r2SCAN gives TiThRa2O6 (Fm-3m) a net magnetic moment μ of 0.00 μ_B/atom. r2SCAN predicts that NiAgF3 (R-3c) has a net magnetic moment μ of 0.00 μ_B/atom. rev-vdW-DF2 gives AuTl2KO2 (Pnnm) a net magnetic moment μ of 0.00 μ_B/atom. r2SCAN gives V2MnN3 (P-62m) a net magnetic moment μ of 0.32 μ_B/atom. PBE gives GaMgY (P4/nmm) a net magnetic moment μ of 0.00 μ_B/atom. PBE predicts that Mn2Gd2I (P6_3/mmc) has a net magnetic moment μ of 2.80 μ_B/atom. vdW-DF-cx gives SnLiN (P3m1) a net magnetic moment μ of 0.00 μ_B/atom. r2SCAN+rVV10 predicts that TaGaO4 (P2_12_12) has a net magnetic moment μ of 0.00 μ_B/atom. r2SCAN gives ZnCaK2F6 (Fm-3m) a net magnetic moment μ of 0.00 μ_B/atom. r2SCAN gives CdClF (Imma) a net magnetic moment μ of 0.00 μ_B/atom. r2SCAN+U gives Rb2NiPdF6 (Fm-3m) a net magnetic moment μ of 0.00 μ_B/atom. r2SCAN+U predicts that Mn5O6 (C2) (remark: the magnetic order is undecided) has a net magnetic moment μ of 1.18 μ_B/atom.